Calculated properties

Cd₃Mg₂Se₃S₂ [Cm, #8] by SCAN+rVV10 (remark: doubtful: it includes the strain energy of another functional's geometry) -> energy of mixing from Mg2Cd3Se5 and Mg2Cd3S5 in the Cm structure 5.755 meV/atom